Task: estimate the r2SCAN+rVV10 shifted to the HSE06 gap result for C₃₀H₂₈Co₂N₆O₁₀ in P1̄, #2.
Answer: n∞ 1.73, high-frequency dielectric constant ε∞ 2.98, refractive index at 589 nm 1.76, birefringence in the long-wavelength limit 0.230, Δn(589 nm) 0.254 and Abbe number (νd) 30

Task: estimate the DFT (r2SCAN) result for Mn₂Pd₃Pt in Cmmm, #65.
Answer: volume-normalised absorption cross-section of a small spherical particle in water over 400–700 nm 12 μm²/μm³ and volume-normalised absorption cross-section of a small spherical particle in water over 700–1350 nm 4.6 μm²/μm³

Task: estimate the DFT (r2SCAN) result for VW₂Mo₂ in R3̄m, #166.
Answer: number of 3d electrons per vanadium atom in filled states 3.8, EF-referenced center of mass of the occupied V 3d partial DOS -1.91 eV, number of 5d electrons per tungsten atom in filled states 4.9, EF-referenced center of mass of the occupied W 5d partial DOS -2.86 eV, number of 4d electrons per molybdenum atom in filled states 5.3 and EF-referenced center of mass of the occupied Mo 4d partial DOS -2.71 eV

Task: estimate the hybrid DFT (HSE06) result for C7H13N3O3 in P21.
Answer: calculated energy band gap 5.21 eV

Task: estimate the r2SCAN+rVV10 shifted to the HSE06 gap result for C₁₃H₁₄N₄O₅ in P1̄, #2.
Answer: calculated onset energy in excess of the band gap Eg 0.01 eV, absorption threshold for vertical transitions at α = 10 μm⁻¹ 2.99 eV, direct optical absorption coefficient α at λ = 589 nm 0.00 per μm and maximum theoretical PV efficiency for a 0.5-micrometer-thick absorber (direct absorption only) 5.0 %

Q: What does DFT (r2SCAN) give for Rb3Sr(BO3)2 in P-3m1?
A: The DOS at the Fermi level is 0.46 per eV per atom.

Q: What does hybrid DFT (HSE06) give for Cs₂UBr₄F₂ in C2/m, #12?
A: The calculated lowest direct bandgap is 3.52 eV.

Q: What does DFT (r2SCAN) give for KAu(IO₃)₄ in C2, #5?
A: The B/G is 1.46, the longitudinal sound velocity is 2.78 km s⁻¹, the shear sound velocity is 1.66 km s⁻¹, the average acoustic velocity is 1.84 km s⁻¹, the characteristic Debye temperature Θ is 216 K and the glass limit of κ_lat is 0.53 W/m-K.

Q: What does hybrid DFT (HSE06) give for K₂Pu₃Cl₈ in C2/m, #12?
A: The calculated energy band gap is 0.33 eV.

Task: estimate the r2SCAN+rVV10 result for LiBaAuSe2 in Cmme.
Answer: number of 5p electrons per barium atom in filled states 6.0, centroid of the occupied Ba 5p PDOS (E_VBM = 0) -13.52 eV, number of 5d electrons per gold atom in filled states 9.6, centroid of the occupied Au 5d PDOS (E_VBM = 0) -3.74 eV, number of 4p electrons per selenium atom in filled states 5.2 and centroid of the occupied Se 4p PDOS (E_VBM = 0) -2.52 eV

Task: estimate the DFT (r2SCAN) result for Sc₈BiSb₅ in I4̄, #82.
Answer: cell volume per atom 23.9 Å3/atom

Task: estimate the r2SCAN+rVV10 result for RbSr2USe5 in Immm.
Answer: hole mass along the b-axis 0.39 m0, effective hole mass along the crystallographic c axis 2.8 m0 and hole mass along the a-axis 12 m0